Simulation summary

Formula, Method, Hole conductivity effective mass (directional harmonic mean) [m_0]
B1 sodium bromide, DFT (PBE), 0.993
beta-lithium orthoarsenate, DFT-LDA, 2.857